Simulation summary

compound; symmetry; functional; bulk elastic modulus [GPa]
RuPd2In3; P4/mmm; r²SCAN; 148
Ba2CuAuAs2; P-6m2; r2SCAN+rVV10; 60
Ta2RhAl3; P6_3/mmc; r²SCAN; 191
Sc3Zr2Ni2; C2/m; r²SCAN; 86
AgZnInF6; P-31c; r²SCAN; 51
Y3PtZn2; P-3m1; r²SCAN; 82
La2CrO2Se2; P-1; r²SCAN; 77
Pd7Cu; Fm-3m; r²SCAN; 180
rhombohedral perovskite HgTiO3; R-3c; r²SCAN; 205
Li2In2GeSe6; Cc; r2SCAN+rVV10; 27
Pb2VOF6; C2/c; r2SCAN+U; 52
Nb5Mo4Fe; P4/mmm; r²SCAN; 210
LaCrAl11; C2/m; r²SCAN; 84
Y2CoGa; P2_1/m; r²SCAN; 64
La2AgIn3; P3m1; r²SCAN; 58
MnCu3Al4; P4/mmm; r²SCAN; 130
La4SbTe3; I4/mmm; r2SCAN+rVV10; 60
Mg14SiSb; P-6m2; r²SCAN; 44
Zr4Ir3; R-3m; r²SCAN; 171
Ti3Au4Sn4; I-42m; r²SCAN; 106
Ba3MgGa; Cmcm; r2SCAN+rVV10; 15
AgAu2Zn8; Immm; r²SCAN; 101
V5Ru4Pt; P4/mmm; r²SCAN; 224
Ba7Al4Sb9; Pmmn; r2SCAN+rVV10; 35